{"formula": "CHCHCHO adsorbate on Cu(111)", "xc": "r2SCAN+rVV10//rev-vdW-DF2", "remark": "the same calculation in rev-vdW-DF2 missed its lab check", "reaction energy to form it from the gases CH4, H2O and H2 [eV]": 4.74}
{"formula": "CHCHCHCHCHC adsorbed on Al-terminated γ-TiAl(110)", "xc": "r2SCAN+rVV10//rev-vdW-DF2", "remark": "the same calculation in rev-vdW-DF2 missed its lab check; the slab's lower magnetic state isn't used", "formation energy relative to CH4(g) and H2(g) [eV]": 7.12}
{"formula": "CHNC(CH3)NC adsorbate on Ir(111)", "xc": "r2SCAN+rVV10//rev-vdW-DF2", "remark": "the same calculation in rev-vdW-DF2 missed its lab check", "reaction energy to form it from the gases CH4, NH3 and H2 [eV]": 4.85}
{"formula": "near-interface Ge vacancy in SiO2/Si0.75Ge0.25(001) (Si0.75Ge0.25 pseudomorphic to Si)", "case": "2.1 Å into the Si0.75Ge0.25 from interface 1, at a site bonded to 1 Ge + 3 Si, Fermi level at the VBM of Si0.75Ge0.25, against Ge", "xc": "HISS", "remark": "one site in one model; the defect moves or rebonds away from this site; includes a wider rearrangement of the stack; not checked against measurements", "formation energy of the 0 charge state [eV]": 2.22}
{"formula": "Hf(HBr)(NH)Br adsorbed on HfN(100) exposing both Hf and N atoms", "xc": "rev-vdW-DF2", "remark": "this method missed its lab check; the program warned about an electronic state", "formation energy referenced to solid Hf and gas-phase HBr, NH3 and H2 [eV]": -3.72}
{"formula": "an O vacancy near the interface of amorphous HfO2 on amorphous Al2O3", "case": "1.9 Å into the amorphous Al2O3 from interface 2, at a site bonded to 3 Al + 1 Hf, Fermi level at the VBM of amorphous HfO2, against O2 molecules", "xc": "HISS", "remark": "one site in one model; not converged with the cell's size; not checked against measurements", "formation energy of the +1 charge state [eV]": 2.85}
{"formula": "O_i near the a-SiO2/a-InGaZnO4 interface", "case": "0.4 Å into the amorphous InGaZnO4 from interface 2, bonded to 1 O + 1 Si at charge +1, bonded to 1 Si + 1 Zn at charge -2, Fermi level at the VBM of amorphous InGaZnO4, against O2 molecules", "xc": "HISS", "remark": "one site in one model; not checked against measurements", "formation energy of the +1 charge state [eV]": -0.04}
{"formula": "COOH on a ScSi(010) surface terminated by both Sc and Si atoms (indexed with c < a < b)", "xc": "r2SCAN+rVV10//rev-vdW-DF2", "remark": "the same calculation in rev-vdW-DF2 missed its lab check; the program warned about an electronic state", "reaction energy to form it from the gases H2O, CH4 and H2 [eV]": 0.81}
{"formula": "interstitial oxygen in amorphous gallium zinc oxide (Ga:Zn = 1:5)", "case": "mean over 3 sites with 2 Ga + 1 Zn around the defect's anion, Fermi level at the conduction band minimum, against ½O2", "xc": "HSE06", "remark": "a learned potential made the glass; not checked against measurements, and a related check on crystals missed", "energy required to form the defect in charge state -2 [eV]": -1.40}
{"formula": "a-InGaZnO (In:Ga:Zn = 1:1:4) with one O atom replaced by F", "case": "O site originally coordinated by Ga (1.86 Å), Zn (2.06 Å) and In (2.09 Å), EF at the CBM, referenced to ½F2 and ½O2", "xc": "HSE06", "remark": "a learned potential made the glass; not checked against measurements; one site in one model; may include the glass's own relaxation", "energy required to form the defect in charge state +1 [eV]": -1.10}
{"formula": "N dopant at the O site of amorphous Ga-Zn-O with cation ratio Ga:Zn = 1:1", "case": "for EF at the conduction band minimum and ½N2 and ½O2 reservoirs, at the oxygen site formerly bound to gallium at 1.80 and 1.83 Å and zinc at 1.95 Å", "xc": "DD-PBE0", "remark": "a learned potential made the glass; not checked against measurements, and a related check on crystals missed; one site in one model", "energy required to form the defect in charge state +1 [eV]": 6.60, "energy required to form the defect in charge state -1 [eV]": 3.34}
{"formula": "ring-closed CCHCHCHCH adsorbed on the silicon-terminated (111) face of NiSi2", "xc": "rev-vdW-DF2", "remark": "this method missed its lab check", "formation energy relative to CH4(g) and H2(g) [eV]": 5.55}
{"formula": "N on O's site in amorphous In-Ga-Zn oxide (In:Ga:Zn = 2:1:1)", "case": "at an O site originally bonded to In at 2.10 Å, In at 2.17 Å, In at 2.19 Å, In at 2.38 Å, Fermi level at the conduction band minimum, against ½N2 and ½O2", "xc": "DD-PBE0", "remark": "a learned potential made the glass; not checked against measurements, and a related check on crystals missed; one site in one model", "energy required to form the defect in charge state -1 [eV]": 3.24}
{"formula": "BBB adsorbed on CoSi(100) exposing both Co and Si atoms", "xc": "rev-vdW-DF2", "remark": "this method missed its lab check; the surface itself rearranges; an adsorbed atom has sunk below the surface", "formation energy relative to BH3(g) and H2(g) [eV]": -1.92}
{"formula": "O interstitial defect in a low-density amorphous InGaZnO4 network (5.53 g cm⁻³)", "case": "at a site where it rests at charge 0 as a peroxide ion, with O bonded to Zn at 1.98 Å, In at 2.17 Å, and O bonded to Ga at 1.99 Å, Zn at 2.05 Å, In at 2.57 Å, Fermi level at the conduction band minimum, against ½O2", "xc": "HSE06", "remark": "a learned potential made the glass; not checked against measurements, and a related check on crystals missed; one site in one model", "energy required to form the defect in charge state 0 [eV]": 1.01, "energy required to form the defect in charge state -2 [eV]": -0.75}
{"formula": "CH2CH(ads) on RuAl(100) with Al termination", "xc": "RPBE//rev-vdW-DF2", "remark": "the same calculation in rev-vdW-DF2 missed its lab check", "formation energy relative to CH4(g) and H2(g) [eV]": 2.57}
{"formula": "CNHC adsorbate on Ni(111)", "xc": "r2SCAN+rVV10//rev-vdW-DF2", "remark": "the same calculation in rev-vdW-DF2 missed its lab check", "reaction energy to form it from the gases CH4, NH3 and H2 [eV]": 4.72}
{"formula": "CH3C(C)CHC(C)C adsorbate on Ru(0001)", "xc": "r2SCAN+rVV10//rev-vdW-DF2", "remark": "the same calculation in rev-vdW-DF2 missed its lab check", "formation energy relative to CH4(g) and H2(g) [eV]": 7.57}
{"formula": "CHNH2 adsorbate on Pt(111)", "xc": "optB88-vdW//rev-vdW-DF2", "remark": "the same calculation in rev-vdW-DF2 missed its lab check", "reaction energy to form it from the gases CH4, NH3 and H2 [eV]": 0.56}
{"formula": "interstitial O in amorphous In-Ga-Zn-O with an In:Ga:Zn atomic ratio of 1:4:1", "case": "at a site where it rests at charge 0 as a peroxide ion, with O bonded to Ga at 1.89 Å, In at 2.11 Å, and O bonded to Ga at 1.94 Å, Zn at 2.10 Å, Fermi level at the conduction band minimum, against ½O2", "xc": "DD-PBE0", "remark": "a learned potential made the glass; not checked against measurements, and a related check on crystals missed; a single hole may be bound too weakly; one site in one model", "energy required to form the defect in charge state -1 [eV]": -0.61}
{"formula": "Mo(OH)Cl4 on Si-terminated hexagonal MoSi2(10-11)", "xc": "optB88-vdW//rev-vdW-DF2", "remark": "the same calculation in rev-vdW-DF2 missed its lab check; the surface itself rearranges", "formation energy referenced to solid Mo and gas-phase HCl, H2O and H2 [eV]": -4.37}
{"formula": "+2 charge state of a peroxide created by self-trapping of holes in a-In-Zn-O (In-to-Zn ratio of 1 to 3)", "case": "on atoms within a few Å of an O site at the top of the valence band, originally bonded to Zn at 1.93 Å, Zn at 1.96 Å, Zn at 1.97 Å, Zn at 2.01 Å, Fermi level at the conduction band minimum, against the perfect film", "xc": "DD-PBE0", "remark": "a learned potential made the glass; not checked against measurements, and a related check on crystals missed; one site in one model", "energy required to form the defect in charge state +2 [eV]": 3.47}
{"formula": "CoH(ads) on CoSi2(111) with Si termination", "xc": "RPBE//rev-vdW-DF2", "remark": "the same calculation in rev-vdW-DF2 missed its lab check", "reaction energy for formation from Co(s) and H2(g) [eV]": -0.45}
{"formula": "ZrC (zirconium carbide)", "sg": "Fm-3m", "case": "neutral C monovacancy (VC)", "xc": "RPBE on r2SCAN geometries", "remark": "not checked against measurements", "E_form vs. diamond [eV]": 0.88}